Simulation summary

AuSn in P21/m by DFT-r2SCAN => density 11.82 g/cm³, lattice constant a 4.332 Å, lattice constant b 3.773 Å, β of the conventional cell 102.4 ° [observed: AuSn (NiAs type, P63/mmc): density = 11.6 g/cm³]
ScFeO3 in Amm2 by DFT-PBEsol (remark: not the ground state) => density 4.004 g/cm³, mean distance to the nearest neighbour 1.933 Å, lattice constant a 3.263 Å, lattice constant b 3.891 Å, lattice constant c 9.723 Å, mean distance from the Sc site to its 6 nearest neighbours 2.105 Å
GeTiO4 in Cc, +2% biaxial strain in the (100) plane by DFT-r2SCAN (remark: doubtful: the cells may differ in a second way, such as a distortion that only some of them made, so their differences needn't come from the stated change) => density 2.453 g/cm³, strain normal to the (100) plane -0.757 %
SiS2F5 in C2/m by r2SCAN+D3(BJ) => density 2.736 g/cm³, mean distance to the nearest neighbour 1.779 Å, lattice constant a 12.40 Å, lattice constant b 3.392 Å, lattice constant c 5.410 Å, β of the conventional cell 93.28 °
CoNi2Pd in R-3m by DFT-r2SCAN => density 9.904 g/cm³, mean distance to the nearest neighbour 2.479 Å, lattice constant a 2.571 Å, lattice constant c 24.84 Å, mean distance from the Pd site to its 12 nearest neighbours 2.610 Å
BaPO3 in Fm-3m by DFT-HSE06 => density 6.106 g/cm³, mean distance to the nearest neighbour 2.001 Å, lattice constant a 7.778 Å, mean distance from the P site to its 6 nearest neighbours 1.945 Å
TiNbRuAl5 in P4/mmm by DFT-r2SCAN => density 5.110 g/cm³, mean distance to the nearest neighbour 2.696 Å, lattice constant a 3.813 Å, lattice constant c 8.421 Å, mean distance from the Ru site to its 12 nearest neighbours 2.757 Å
RbPtO6I in P312 by DFT-r2SCAN => density 5.595 g/cm³, mean distance to the nearest neighbour 2.030 Å, lattice constant a 5.189 Å, lattice constant c 6.408 Å, mean distance from the Rb site to its 6 nearest neighbours 2.868 Å